Calculated properties

TASK run on tetragonal Zn2BPN4 (I-4, tetragonal) finished: computed E_g^dir − E_g (TASK) = 0.33 eV
r2SCAN+rVV10 run on orthorhombic ScMoB4 (Pbam, orthorhombic) finished: calculated density = 5.19 g cm⁻³, E_compound − E_competing phases = 126 meV/atom, E_coh = 6.55 eV per atom